DFT-r2SCAN run on amorphous In-Ga mixed oxide with a molar In-to-Ga ratio of 1:5, O atom (bonded to 1 In and 2 Ga; 3.91 Å from the defect) at interstitial H (charge +1; as a hydroxyl; nearest metals Ga at 2.4 Å, Ga at 2.6 Å, Ga at 2.7 Å, In at 2.8 Å and In at 2.9 Å) (remark: not checked against measurements; a learned potential made the glass; without the cell's charged background, about 0.2 eV higher per unit of positive charge; with the core hole its sign may differ) finished: initial-state O 1s binding-energy shift (relative to its element's mean in the defect-free film) = -0.28 eV, initial-state O 1s binding-energy shift (relative to the same atom without the defect) = -0.11 eV
DFT-r2SCAN run on amorphous In-Ga-Zn oxide (In:Ga:Zn = 3:1:1), O atom (bonded to 2 In, 1 Ga and 1 Zn; 3.74 Å from the defect) at interstitial H (charge -1; as H on metal; nearest metals Zn at 1.7 Å, In at 1.8 Å, Zn at 2.8 Å, Ga at 3.1 Å and In at 3.2 Å) (remark: not checked against measurements; a learned potential made the glass; usually not the lowest form at this charge; without the cell's charged background, about 0.2 eV higher per unit of positive charge; with the core hole its sign may differ) finished: initial-state O 1s binding-energy shift (relative to its element's mean in the defect-free film) = 0.06 eV, initial-state O 1s binding-energy shift (relative to the same atom without the defect) = -0.04 eV
DFT-r2SCAN run on amorphous In-Zn mixed oxide with a molar In-to-Zn ratio of 1:5, O atom (bonded to 2 In and 2 Zn; 3.96 Å from the defect) at an O vacancy holding one H (charge +1; as H on metal; the missing O was bonded to 1 In and 3 Zn; nearest metals Zn at 2.1 Å, Zn at 2.2 Å, Zn at 2.4 Å, In at 2.4 Å and Zn at 3.1 Å) (remark: not checked against measurements; a learned potential made the glass; without the cell's charged background, about 0.2 eV higher per unit of positive charge; with the core hole its sign may differ) finished: initial-state O 1s binding-energy shift (relative to its element's mean in the defect-free film) = 0.25 eV, initial-state O 1s binding-energy shift (relative to the same atom without the defect) = 0.46 eV
DFT-r2SCAN run on amorphous In-Ga mixed oxide with a molar In-to-Ga ratio of 1:1, O atom (bonded to 1 In and 2 Ga; 2.87 Å from the defect) at an O vacancy (charge +2; the missing O was bonded to 1 In and 2 Ga; nearest metals Ga at 1.7 Å, Ga at 1.8 Å, In at 2.1 Å, Ga at 2.9 Å and Ga at 3.2 Å) (remark: not checked against measurements; a learned potential made the glass; includes a lasting rearrangement of the glass; without the cell's charged background, about 0.2 eV higher per unit of positive charge; with the core hole its sign may differ) finished: initial-state O 1s binding-energy shift (relative to its element's mean in the defect-free film) = 0.21 eV, initial-state O 1s binding-energy shift (relative to the same atom without the defect) = 0.18 eV
DFT-r2SCAN run on a-InGaZnO (In:Ga:Zn = 3:2:1), O atom (bonded to 1 In and 1 Ga; to 1 In and 2 Ga without the defect; 1.40 Å from the defect) at an O vacancy with two H 2.1 and 4.1 Å away (charge +2; as one H on metal and a hydroxyl; the missing O was bonded to 1 In and 2 Ga; the metals nearest to the vacant site are Ga at 2.4 Å, In at 2.5 Å, Ga at 2.6 Å, In at 3.2 Å and In at 3.3 Å) (remark: not checked against measurements; a learned potential made the glass; without the cell's charged background, about 0.2 eV higher per unit of positive charge; with the core hole its sign may differ) finished: initial-state O 1s binding-energy shift (relative to its element's mean in the defect-free film) = 0.05 eV, initial-state O 1s binding-energy shift (relative to the same atom without the defect) = -0.34 eV
DFT-r2SCAN run on amorphous In-Zn mixed oxide with a molar In-to-Zn ratio of 5:1, O atom (bonded to 4 In; 2.76 Å from the defect) at interstitial H (charge -1; as H on metal; nearest metals Zn at 1.7 Å, In at 1.9 Å, In at 2.3 Å, In at 3.1 Å and In at 3.4 Å) (remark: not checked against measurements; a learned potential made the glass; usually not the lowest form at this charge; without the cell's charged background, about 0.2 eV higher per unit of positive charge; with the core hole its sign may differ) finished: initial-state O 1s binding-energy shift (relative to its element's mean in the defect-free film) = 0.27 eV, initial-state O 1s binding-energy shift (relative to the same atom without the defect) = 0.03 eV
DFT-r2SCAN run on amorphous Ga-Zn mixed oxide with a molar Ga-to-Zn ratio of 5:1, O atom (bonded to 2 Ga and 1 Zn; 2.62 Å from the defect) at an O vacancy (charge +2; the missing O was bonded to 3 Ga and 1 Zn; nearest metals Ga at 1.9 Å, Ga at 2.3 Å, Zn at 2.5 Å, Ga at 2.8 Å and Ga at 3.0 Å) (remark: not checked against measurements; a learned potential made the glass; includes a lasting rearrangement of the glass; without the cell's charged background, about 0.2 eV higher per unit of positive charge; with the core hole its sign may differ) finished: initial-state O 1s binding-energy shift (relative to its element's mean in the defect-free film) = -0.12 eV, initial-state O 1s binding-energy shift (relative to the same atom without the defect) = 0.21 eV
DFT-r2SCAN run on a-InGaZnO (In:Ga:Zn = 2:3:1), O atom (bonded to 2 In and 1 Ga; 2.82 Å from the defect) at an O vacancy (charge 0; the missing O was bonded to 1 In and 2 Ga; nearest metals Ga at 1.6 Å, In at 1.7 Å, Ga at 2.2 Å, Zn at 2.9 Å and In at 3.1 Å) (remark: not checked against measurements; a learned potential made the glass; with the core hole its sign may differ) finished: initial-state O 1s binding-energy shift (relative to its element's mean in the defect-free film) = 0.49 eV, initial-state O 1s binding-energy shift (relative to the same atom without the defect) = 0.25 eV
DFT-r2SCAN run on amorphous InGaZnO4 (cooled at 3 K/ps), O atom (bonded to 2 In and 1 Ga; 3.15 Å from the defect) at an O vacancy (charge +2; the missing O was bonded to 1 Ga and 2 Zn; nearest metals Zn at 2.2 Å, Ga at 2.7 Å, Zn at 2.8 Å, Zn at 3.0 Å and Ga at 3.5 Å) (remark: not checked against measurements; a learned potential made the glass; includes a lasting rearrangement of the glass; without the cell's charged background, about 0.2 eV higher per unit of positive charge; with the core hole its sign may differ) finished: initial-state O 1s binding-energy shift (relative to its element's mean in the defect-free film) = 0.57 eV, initial-state O 1s binding-energy shift (relative to the same atom without the defect) = 0.66 eV
DFT-r2SCAN run on amorphous Ga-Zn mixed oxide with a molar Ga-to-Zn ratio of 2:1, O atom (neighbours Ga at 1.83 Å (which has 3 O), Ga at 1.84 Å (4 O), Zn at 2.05 Å (4 O); 2.84 Å from the defect) at interstitial H (charge -1; as H on metal; nearest metals Ga at 1.6 Å, Zn at 2.1 Å, Zn at 2.8 Å, Ga at 2.9 Å and Zn at 3.5 Å) (remark: not checked against measurements; a learned potential made the glass; usually not the lowest form at this charge; includes a lasting rearrangement of the glass; without the cell's charged background, about 0.2 eV higher per unit of positive charge; with the core hole its sign may differ) finished: initial-state O 1s binding-energy shift (relative to its element's mean in the defect-free film) = -0.34 eV, initial-state O 1s binding-energy shift (relative to the same atom without the defect) = -0.44 eV
DFT-r2SCAN run on amorphous In-Ga mixed oxide with a molar In-to-Ga ratio of 2:1, O atom (bonded to 3 In; 3.87 Å from the defect) at an O vacancy (charge +2; the missing O was bonded to 2 In and 1 Ga; nearest metals Ga at 2.6 Å, In at 2.6 Å, In at 2.8 Å, In at 3.2 Å and In at 3.4 Å) (remark: not checked against measurements; a learned potential made the glass; includes a lasting rearrangement of the glass; without the cell's charged background, about 0.2 eV higher per unit of positive charge; with the core hole its sign may differ) finished: initial-state O 1s binding-energy shift (relative to its element's mean in the defect-free film) = -0.51 eV, initial-state O 1s binding-energy shift (relative to the same atom without the defect) = 0.19 eV
DFT-r2SCAN run on a-InGaZnO (In:Ga:Zn = 1:4:1), O atom (bonded to 1 In and 2 Ga; to 1 In, 2 Ga and 1 Zn without the defect; 3.97 Å from the defect) at interstitial H (charge -1; as H on metal; nearest metals Zn at 1.6 Å, Ga at 1.8 Å, Ga at 2.4 Å, Ga at 2.8 Å and Ga at 2.9 Å) (remark: not checked against measurements; a learned potential made the glass; usually not the lowest form at this charge; includes a lasting rearrangement of the glass; without the cell's charged background, about 0.2 eV higher per unit of positive charge; with the core hole its sign may differ) finished: initial-state O 1s binding-energy shift (relative to its element's mean in the defect-free film) = 0.44 eV, initial-state O 1s binding-energy shift (relative to the same atom without the defect) = -0.58 eV
DFT-r2SCAN run on amorphous Ga-Zn oxide (Ga:Zn = 1:1), O atom (bonded to 2 Ga and 1 Zn; 3.18 Å from the defect) at an O vacancy holding one H (charge +1; as H on metal; the missing O was bonded to 1 Ga and 3 Zn; nearest metals Zn at 1.7 Å, Zn at 2.0 Å, Ga at 2.1 Å, Zn at 2.9 Å and Ga at 3.4 Å) (remark: not checked against measurements; a learned potential made the glass; without the cell's charged background, about 0.2 eV higher per unit of positive charge; with the core hole its sign may differ) finished: initial-state O 1s binding-energy shift (relative to its element's mean in the defect-free film) = 0.13 eV, initial-state O 1s binding-energy shift (relative to the same atom without the defect) = -0.04 eV
DFT-r2SCAN run on a-InGaZnO (In:Ga:Zn = 4:1:1), O atom (bonded to 1 In, 1 Ga and 1 Zn; to 2 In, 1 Ga and 1 Zn without the defect; 1.93 Å from the defect) at an O vacancy with one H 3.2 Å away (charge -1; as H on metal; the missing O was bonded to 2 In, 1 Ga and 1 Zn; the metals nearest to the vacant site are Ga at 1.5 Å, In at 1.9 Å, In at 2.1 Å, Ga at 3.7 Å and In at 3.8 Å) (remark: not checked against measurements; a learned potential made the glass; it may ionize in a larger cell; metals trap two of the electrons, and in HSE06 such forms are almost never as stable as charge +1; includes a lasting rearrangement of the glass; without the cell's charged background, about 0.2 eV higher per unit of positive charge; with the core hole its sign may differ) finished: initial-state O 1s binding-energy shift (relative to its element's mean in the defect-free film) = 0.03 eV, initial-state O 1s binding-energy shift (relative to the same atom without the defect) = -0.26 eV
DFT-r2SCAN run on amorphous In-Zn oxide (In:Zn = 1:2), O atom (bonded to 1 In and 3 Zn; 3.97 Å from the defect) at interstitial H (charge +1; as a hydroxyl; nearest metals Zn at 2.4 Å, Zn at 2.5 Å, Zn at 2.6 Å, In at 2.7 Å and Zn at 3.0 Å) (remark: not checked against measurements; a learned potential made the glass; without the cell's charged background, about 0.2 eV higher per unit of positive charge; with the core hole its sign may differ) finished: initial-state O 1s binding-energy shift (relative to its element's mean in the defect-free film) = 0.03 eV, initial-state O 1s binding-energy shift (relative to the same atom without the defect) = 0.02 eV
DFT-r2SCAN run on amorphous In-Ga mixed oxide with a molar In-to-Ga ratio of 1:2, O atom (bonded to 3 In; 3.33 Å from the defect) at interstitial H (charge -1; as a hydroxyl; nearest metals Ga at 2.4 Å, Ga at 2.5 Å, Ga at 2.5 Å, In at 2.9 Å and Ga at 3.2 Å) (remark: not checked against measurements; a learned potential made the glass; metals trap two of the electrons, and in HSE06 such forms are almost never as stable as charge +1; without the cell's charged background, about 0.2 eV higher per unit of positive charge; with the core hole its sign may differ) finished: initial-state O 1s binding-energy shift (relative to its element's mean in the defect-free film) = -0.29 eV, initial-state O 1s binding-energy shift (relative to the same atom without the defect) = -0.19 eV